First-principles data

| compound | method | remark | result |
|---|---|---|---|
| the reaction Ru(MeCp)2* + O* → Ru(MeCp)* + cyclo[C(CH3)(O)CHCHCHCH]* on Ru(0001) | harmonic transition-state theory on rev-vdW-DF2 | this method missed its lab check on barriers; only an estimate, as no saddle converged | log10 of the forward reaction rate per site in s⁻¹ at unit coverages and 200 °C 2.6; log10 of the forward reaction rate per site in s⁻¹ at unit coverages and 300 °C 4.4; log10 of the forward reaction rate per site in s⁻¹ at unit coverages and 400 °C 5.7; log10 kb (s⁻¹ per site, unit coverages) at 300 °C -2.9 |
| the reaction CH2OH* → CH2* + OH* on Mo(111) | harmonic transition-state theory on RPBE//rev-vdW-DF2 | - | log10 of the forward rate constant in s⁻¹ at 200 °C 10.2; log10 of the forward rate constant in s⁻¹ at 300 °C 10.8; log10 of the forward rate constant in s⁻¹ at 400 °C 11.2; log10 kb (s⁻¹ per site, unit coverages) at 300 °C -1.7 |
| reaction of adsorbed cyclo[CCHCHCHCH] with adsorbed O to adsorbed cyclo[CCCHCHCH] and OH on Rh(211) | harmonic transition-state theory on RPBE//rev-vdW-DF2 | - | log10 of the forward reaction rate per site in s⁻¹ at unit coverages and 200 °C -4.1; log10 of the forward reaction rate per site in s⁻¹ at unit coverages and 300 °C -1.1; log10 of the forward reaction rate per site in s⁻¹ at unit coverages and 400 °C 1.0; log10 kb (s⁻¹ per site, unit coverages) at 300 °C 0.2 |
| reaction of adsorbed cyclo[CCCH2CH2CCH(O)CH2CH2] with adsorbed O to adsorbed cyclo[CCCH2CH2CH(O)CCHCH2] and OH on Ir(211) | harmonic transition-state theory on optB88-vdW//rev-vdW-DF2 | the same calculation in rev-vdW-DF2 missed its lab check on barriers | log10 of the forward reaction rate per site in s⁻¹ at unit coverages and 200 °C -4.4; log10 of the forward reaction rate per site in s⁻¹ at unit coverages and 300 °C -1.4; log10 of the forward reaction rate per site in s⁻¹ at unit coverages and 400 °C 0.8; log10 kb (s⁻¹ per site, unit coverages) at 300 °C -4.0 |